{"formula": "Re1 S1 Te1", "sg": "P-1, #2", "case": "isolated sheet, 1 layer", "xc": "rVV10", "VBM depth below vacuum [eV]": 5.16}
{"formula": "As1 K1(001)", "sg": "P212121, #19", "case": "5.8 Å film", "xc": "DFT-HSE06", "EA [eV]": 0.95}
{"formula": "Al3 C9 Ta11 Ti1", "sg": "Cm, #8", "case": "close pair", "xc": "DFT-HSE06", "density of states within about 0.4 eV of the Fermi energy [states/eV per atom]": 0.237}
{"formula": "H6 K1 Ru1 Y1", "sg": "F-43m, #216", "case": "neutral antisite Y on the Ru sublattice (Y_Ru), 72-atom cell, from the pure elements", "xc": "MACE-MPA-0 (machine-learned potential)", "formation enthalpy [eV]": 2.33}
{"formula": "In5 S7", "sg": "C2/m, #12", "case": "Te on the S site (Te_S) (site 3 of 4), 1 in 21", "xc": "PET-OMat-S (machine-learned potential)", "energy of substitution [eV]": 0.61}
{"formula": "Mn1 Ru1 Sn1 Ti1(110)", "sg": "F-43m, #216", "case": "8.7 Å film", "xc": "DFT-r2SCAN", "remark": "doubtful: it includes the strain energy of another functional's geometry", "surface energy [J/m2]": 1.23}
{"formula": "GaAl4N5", "sg": "Immm", "case": "(001) surface, 21.7 Å film", "xc": "DFT-HSE06", "avg. NN distance rNN [Å]": 1.989, "height difference between the highest and lowest nuclei in the film [Å]": 20.09, "minimum atomic pair distance r_min [Å]": 1.891}
{"formula": "Cu4 Ni4 Pd1(001)", "sg": "I4/mmm, #139", "case": "3.5 Å film", "xc": "DFT-HSE06", "net magnetization [μB per atom]": 0.47}
{"formula": "C1 Co1 Mg1 Ni2", "sg": "P4/mmm, #123", "case": "neutral antisite Co on the Ni sublattice (Co_Ni), 30-atom cell, from the pure elements", "xc": "DFT-r2SCAN", "formation enthalpy [eV]": 0.38}
{"formula": "F6 Ga1 Ni1(10-10)", "sg": "R-3, #148", "case": "5.6 Å film", "xc": "DFT-r2SCAN", "EA [eV]": 8.33}
{"formula": "Fe1 Ga1 Rh1 Ru1", "sg": "F-43m, #216", "xc": "DFT-PBEsol", "remark": "without LO-TO splitting", "maximum zone-center phonon frequency (no LO-TO splitting) [cm⁻¹]": 231}
{"formula": "HfVSe3Te", "sg": "Cm", "case": "sheet, 2 layers", "xc": "rVV10", "remark": "doubtful", "E_vac − EF [eV]": 5.28}